Calculated properties

* SiC (R3m): r2SCAN rigidity modulus 202 GPa, Young modulus 468 GPa [measured: SiC (hexagonal (α)): shear modulus = 192 GPa (ceramic, 293 K, high purity, hot-pressed powder); SiC (phase not stated): Young's modulus = 450 GPa (approximate)]